Formula; System; Theory; Remark; Result
wurtzite GaN; P at the N position complexed with S at the N position (PN–SN), charge +1, atom: P with 4 Ga at 2.18 to 2.21 Å, part of the defect; HSE06 ΔSCF on r2SCAN geometries; such values missed their lab check, which had only other elements; core-level P 2p binding-energy shift (relative to P on Ga's site at charge +2) -5.84 eV
zinc blende GaP; Ta at the Ga position (TaGa), charge +2, atom: P with 1 Ta at 2.39 Å and 3 Ga at 2.44 Å, 2.4 Å from the defect; HSE06 ΔSCF on r2SCAN geometries; "such values missed their lab check, which had only other elements; one k-point can split like atoms by about 0.3 eV"; core-level P 2p binding-energy shift (relative to the perfect crystal) 0.72 eV